H-passivated Si(111), one H per top Si, reaction Si-H* + MoO2Cl2 → Si-MoO2Cl* + HCl (ligand exchange on a hydrogen-ended surface), 1.15 nm² surface cell
functional: r2SCAN+rVV10
remark: not checked against measurements
ΔE‡ (from the adsorbed state): 1.45 eV
transition-state energy relative to the separated reactants: 1.16 eV
E$_b$,rev referenced to the adsorbed products: 0.72 eV
overall energy barrier including desorption (largest rise from any state to a later one): 1.45 eV

amorphous SiO$_2$ with 4.1 OH/nm², reaction O-H* + SiH(NMe2)3 → O-SiH(NMe2)2* + HNMe2 (SiH(NMe2)3 = tris(dimethylamino)silane), 1.45 nm² supercell
functional: optB88-vdW//r2SCAN+rVV10
remark: r2SCAN+rVV10 missed its lab check on barriers; one patch of a glass that a learned potential made; the slab has a lower form
barrier height measured from the adsorbed state: 0.68 eV
transition-state energy relative to the separated reactants: -0.82 eV